{"compound": "tetragonal Y2CuZn", "space_group": "P4/mmm", "method": "r2SCAN", "mean Y Bader volume [Å³]": 17.1, "mean Cu Bader volume [Å³]": 26.0, "mean Zn Bader volume [Å³]": 26.5}
{"compound": "triclinic C12H8F12I2N2", "space_group": "P-1", "method": "r2SCAN+rVV10", "mean C Bader volume [Å³]": 6.6, "mean H Bader volume [Å³]": 6.3, "mean N Bader volume [Å³]": 22.0, "mean I Bader volume [Å³]": 44.5, "mean F Bader volume [Å³]": 14.5}
{"compound": "triclinic Mn2RuIr6", "space_group": "P-1", "method": "r2SCAN", "mean Mn Bader volume [Å³]": 9.3, "mean Ru Bader volume [Å³]": 13.2, "mean Ir Bader volume [Å³]": 15.6}
{"compound": "tetragonal HfCoIn5", "space_group": "P4/mmm", "method": "r2SCAN", "mean Hf Bader volume [Å³]": 17.5, "mean Co Bader volume [Å³]": 15.1, "mean In Bader volume [Å³]": 22.4}
{"compound": "orthorhombic HfGa", "space_group": "Pbcm", "method": "r2SCAN", "mean Hf Bader volume [Å³]": 16.0, "mean Ga Bader volume [Å³]": 20.6}
{"compound": "trigonal Ca3Ni2Zn2As4", "space_group": "P-3m1", "method": "r2SCAN", "mean Ca Bader volume [Å³]": 13.7, "mean Ni Bader volume [Å³]": 17.7, "mean Zn Bader volume [Å³]": 14.6, "mean As Bader volume [Å³]": 28.2}
{"compound": "rhombohedral ScMg3Cu8", "space_group": "R3m", "method": "r2SCAN", "mean Sc Bader volume [Å³]": 11.6, "mean Mg Bader volume [Å³]": 6.2, "mean Cu Bader volume [Å³]": 17.5}
{"compound": "rhombohedral La2Ru3Si", "space_group": "R-3m", "method": "r2SCAN", "mean La Bader volume [Å³]": 19.3, "mean Ru Bader volume [Å³]": 19.0, "mean Si Bader volume [Å³]": 15.0}
{"compound": "Rh2AuZn3", "space_group": "Cmmm", "method": "r2SCAN", "mean Rh Bader volume [Å³]": 16.6, "mean Au Bader volume [Å³]": 18.4, "mean Zn Bader volume [Å³]": 10.7}
{"compound": "orthorhombic Y3Pt2Sn3", "space_group": "Cmcm", "method": "r2SCAN", "mean Y Bader volume [Å³]": 16.6, "mean Pt Bader volume [Å³]": 28.4, "mean Sn Bader volume [Å³]": 26.8}
{"compound": "KRhAs2O7", "space_group": "P-1", "method": "r2SCAN", "mean K Bader volume [Å³]": 20.2, "mean Rh Bader volume [Å³]": 11.7, "mean As Bader volume [Å³]": 8.1, "mean O Bader volume [Å³]": 15.0}
{"compound": "orthorhombic Au2Zn3Ga", "space_group": "Pmc21", "method": "r2SCAN", "mean Au Bader volume [Å³]": 22.0, "mean Zn Bader volume [Å³]": 13.2, "mean Ga Bader volume [Å³]": 14.7}